At the r²SCAN level, Y4O(NO3)(OH)9 (No. 4) shows a single-crystal elastic constant C11 of 137 GPa, a single-crystal elastic constant C12 of 47.5 GPa, a single-crystal elastic constant C13 of 48.0 GPa, a single-crystal elastic constant C22 of 115 GPa, a single-crystal elastic constant C23 of 44.2 GPa and a single-crystal elastic constant C33 of 107 GPa. At the r²SCAN level, MgZrIrAl intermetallic (No. 216) shows a single-crystal elastic constant C11 of 199 GPa, a single-crystal elastic constant C12 of 126 GPa and a single-crystal elastic constant C44 of 102 GPa. At the r²SCAN level, afwillite (Ca3Si2O6(OH)2·2H2O) shows a single-crystal elastic constant C44 of 24.9 GPa, a single-crystal elastic constant C55 of 26.9 GPa, a single-crystal elastic constant C66 of 39.1 GPa, a single-crystal elastic constant C15 of 9.2 GPa, a single-crystal elastic constant C25 of 8.6 GPa and a single-crystal elastic constant C35 of 3.1 GPa. At the r2SCAN+rVV10 and r2SCAN level, CaAg2SiSe4 (No. 23) shows a single-crystal elastic constant C11 of 95.7 GPa, a single-crystal elastic constant C12 of 34.4 GPa, a single-crystal elastic constant C13 of 47.6 GPa, a single-crystal elastic constant C22 of 62.0 GPa, a single-crystal elastic constant C23 of 31.1 GPa and a single-crystal elastic constant C33 of 46.0 GPa. According to r²SCAN, Ca4DyO(BO3)3 (No. 8) has a single-crystal elastic constant C11 of 182 GPa, a single-crystal elastic constant C12 of 71.3 GPa, a single-crystal elastic constant C13 of 86.0 GPa, a single-crystal elastic constant C22 of 186 GPa, a single-crystal elastic constant C23 of 72.3 GPa and a single-crystal elastic constant C33 of 170 GPa. According to r²SCAN, BaSO3 (No. 6) has a single-crystal elastic constant C44 of 21.0 GPa, a single-crystal elastic constant C55 of 3.8 GPa, a single-crystal elastic constant C66 of 31.4 GPa, a single-crystal elastic constant C15 of 1.3 GPa, a single-crystal elastic constant C25 of 2.6 GPa and a single-crystal elastic constant C35 of 4.8 GPa. At the r2SCAN+rVV10 and r2SCAN level, SrTeSe2 (No. 31) shows a single-crystal elastic constant C44 of 9.2 GPa, a single-crystal elastic constant C55 of 26.0 GPa and a single-crystal elastic constant C66 of 12.0 GPa. At the r2SCAN+rVV10 and r2SCAN level, Ag2IF·H2O (No. 4) shows a single-crystal elastic constant C46 of -2.2 GPa. According to r²SCAN, K2PbP4O12 (No. 82) has a single-crystal elastic constant C16 of -4.1 GPa. According to r²SCAN, ordered CdSiAs0.5P1.5 (No. 5) has a single-crystal elastic constant C44 of 51.1 GPa, a single-crystal elastic constant C55 of 33.7 GPa, a single-crystal elastic constant C66 of 54.6 GPa, a single-crystal elastic constant C15 of -18.2 GPa, a single-crystal elastic constant C25 of 3.2 GPa and a single-crystal elastic constant C35 of 10.1 GPa. According to r2SCAN+U and HSE06, VAs2O7 (No. 4) has a single-crystal elastic constant C11 of 155 GPa, a single-crystal elastic constant C12 of 38.3 GPa, a single-crystal elastic constant C13 of 45.2 GPa, a single-crystal elastic constant C22 of 81.4 GPa, a single-crystal elastic constant C23 of 54.7 GPa and a single-crystal elastic constant C33 of 81.8 GPa. At the r²SCAN level, CsMoO3(IO3) (No. 33) shows a single-crystal elastic constant C11 of 49.6 GPa, a single-crystal elastic constant C12 of 18.0 GPa, a single-crystal elastic constant C13 of 20.5 GPa, a single-crystal elastic constant C22 of 68.6 GPa, a single-crystal elastic constant C23 of 22.4 GPa and a single-crystal elastic constant C33 of 80.6 GPa.